Simulation summary

Formula, Space group, Case, Method, Remark, Surface energy per unit area [J/m^2]
tetragonal Al3Ga3Nb2(112), "P-4m2, No. 115", -, r2SCAN meta-GGA, -, 1.63
neodymium iron garnet (Fe5Nd3O12), -, (110) surface plane, r2SCAN+U, -, 2.01
orthorhombic RuGd3O7(010), "Cmc2_1, No. 36", -, r2SCAN meta-GGA, perhaps lowered by a distortion, 1.47
orthorhombic Ga3ZnZr4(111), "Pmm2, No. 25", -, r2SCAN meta-GGA, -, 1.66
orthorhombic Bi4Pt4Ba3(015), "Immm, No. 71", -, r2SCAN meta-GGA, -, 0.48
tetragonal NbLaN2(101), "P4/nmm, No. 129", -, r2SCAN meta-GGA, -, 0.89
Ta3AsTe3, P63/m, (20-21) surface, GGA-PBEsol, -, 0.99
C15 Ni2Hf(331), -, no spin, GGA-PBEsol, -, 2.43
rhombohedral Ru4Co3(10-17), "R-3m, No. 166", -, r2SCAN meta-GGA, -, 2.63
tetragonal AlLiSe2(101), "I-42d, No. 122", -, r2SCAN meta-GGA, -, 0.55
CsCu4Se3, P4/mmm, (101) surface, r2SCAN meta-GGA, -, 0.23
Bi2MgO5, Pbca, (010) surface, r2SCAN meta-GGA, -, 0.64